Calculated properties

According to RPBE, an O dangling bond (backed by two Al) near the interface of amorphous Al2O3 on monolayer MoS2 (1.7 Å into the amorphous Al2O3 from interface 1, total charge 0, reaction: O-H + H′2 → O-H′ + HH′) (remark: one path at one site in one model; an end point may not be fully relaxed; not checked against measurements) has an energy of the final state relative to the neutral passivated site alone and H2 in the gas of 0.44 eV.
At the HSE06 level, a Si dangling bond (backed by two Si and one Ge, a centre of the Pb family) near the interface of SiO2/Si0.5Ge0.5(001) strained to Si (0.9 Å into the Si0.5Ge0.5 from interface 1, total charge 0, reaction: Si-H + H′2 → Si-H′ + HH′) (remark: one path at one site in one model; the products have a lower arrangement; this method missed its lab check) shows an energy of the final state relative to the neutral passivated site alone and H2 in the gas of 0.24 eV.